the aqueous equilibrium [WO(C2O4)(OH)2(H2O)] ⇌ [WO2(C2O4)(OH)(H2O)]⁻ + H⁺ (ligand, in any protonation state: oxalate) was studied in ωB97M-V/SMD//B3LYP-D4 with no outer waters and a literature proton hydration energy (remark: this method missed its lab check; the method's mean absolute error on like measurements is 4.1 log units), where its pKa (25 °C) equals -6.4 and its standard free energy of reaction (ΔG°_r, 25 °C) equals -36.8 kJ/mol.
the aqueous equilibrium [Ga(C3H2O4)(H2O)4]⁺ ⇌ [Ga(C3H2O4)(OH)(H2O)3] + H⁺ (ligand, in any protonation state: malonate) was studied in r2SCAN-D4/SMD//B3LYP-D4 with 12 explicit outer waters (remark: the same calculation in ωB97M-V/SMD missed its lab check; the method's mean absolute error on like measurements is 2.6 log units), where its pKa (25 °C) equals 3.6.
Within ωB97M-V/C-PCM//B3LYP-D4 with no outer waters and a literature proton hydration energy, the ionization of [WO(OH)(H2O)4]²⁺ in water to H⁺ and the conjugate base [WO(OH)2(H2O)3]⁺ (remark: the same calculation in ωB97M-V/SMD missed its lab check) is found to have a pKa (25 °C) of -14.6.
Within ωB97M-V/SMD//B3LYP-D4 with 12 explicit outer waters plus a DLPNO-CCSD(T) correction found without them, the aqueous equilibrium [AlCl2(H2O)4]⁺ ⇌ [AlCl2(OH)(H2O)3] + H⁺ (remark: the same calculation in ωB97M-V/SMD missed its lab check; the method's mean absolute error on like measurements is 1.9 log units; a structure keeps a stray imaginary mode) is found to have a pKa (25 °C) of 8.1.
Within ωB97M-V/SMD//B3LYP-D4 with 12 explicit outer waters, the aqueous equilibrium [WO2(HPO4)(OH)(H2O)2]⁻ ⇌ [WO2(HPO4)(OH)2(H2O)]²⁻ + H⁺ (ligand, in any protonation state: phosphate) (remark: this method missed its lab check; the method's mean absolute error on like measurements is 1.6 log units) is found to have a pKa (25 °C) of 3.9 and a standard free energy of reaction (ΔG°_r, 25 °C) of 22.2 kJ/mol.
the aqueous equilibrium [Zn(C2H5O7P2)(H2O)4]⁻ ⇌ [Zn(C2H4O7P2)(H2O)4]²⁻ + H⁺ (ligand, in any protonation state: 1-hydroxyethane-1,1-diphosphonate) was studied in PBE0-D3(BJ)/SMD//B3LYP-D4 with 12 explicit outer waters (remark: the same calculation in ωB97M-V/SMD missed its lab check; the method's mean absolute error on like measurements is 2.2 log units), where its pKa (25 °C) equals 6.8.
the aqueous equilibrium [BaF(H2O)7]⁺ + H2O ⇌ [BaF(OH)(H2O)7] + H⁺ was studied in PBE0-D3(BJ)/SMD//B3LYP-D4 with no outer waters and a literature proton hydration energy (remark: the same calculation in ωB97M-V/SMD missed its lab check; the method's mean absolute error on like measurements is 4.1 log units), where its pKa (25 °C) equals 20.9.
Within LC-ωPBE-D3(BJ)/SMD//B3LYP-D4 with no outer waters and a literature proton hydration energy, the dissociation of [TeO(OH)5]⁻ into [TeO2(OH)4]²⁻ and H⁺ in water (remark: the same calculation in ωB97M-V/SMD missed its lab check; the method's mean absolute error on like measurements is 4.1 log units) is found to have a pKa (25 °C) of 17.3.
Within ωB97M-V/C-PCM//B3LYP-D4 with no outer waters and a literature proton hydration energy, the acid dissociation CH3N4⁺ ⇌ CH2N4 + H⁺ in water (ligand, in any protonation state: tetrazolate) (remark: the same calculation in ωB97M-V/SMD missed its lab check) is found to have a pKa (25 °C) of -8.8.
Within r2SCAN-D4/SMD//B3LYP-D4 with 12 explicit outer waters, the aqueous equilibrium [Ce(C5H7O2)(H2O)6]²⁺ ⇌ [Ce(C5H7O2)(OH)(H2O)5]⁺ + H⁺ (ligand, in any protonation state: acetylacetonate) (remark: the same calculation in ωB97M-V/SMD missed its lab check; the method's mean absolute error on like measurements is 2.6 log units; Ce's f orbital was held fixed, which can move it by several kJ/mol) is found to have a pKa (25 °C) of 6.5.
Within ωB97M-V/SMD//B3LYP-D4 with 12 explicit outer waters, the acid dissociation equilibrium C5H9NO4 ⇌ H⁺ + C5H8NO4⁻ in aqueous solution (ligand, in any protonation state: L-glutamate) (remark: the method's mean absolute error on like measurements is 1.1 log units) is found to have a pKa (25 °C) of 3.8 and a standard free energy of reaction (ΔG°_r, 25 °C) of 21.5 kJ/mol.
the dissociation of [B(HO2)(OH)3]⁻ into [B(O2)(OH)3]²⁻ and H⁺ in water (ligand, in any protonation state: peroxide) was studied in ωB97M-V/SMD//B3LYP-D4 with no outer waters and a literature proton hydration energy (remark: this method missed its lab check; the method's mean absolute error on like measurements is 4.1 log units), where its pKa (25 °C) equals 22.6 and its standard free energy of reaction (ΔG°_r, 25 °C) equals 129.0 kJ/mol.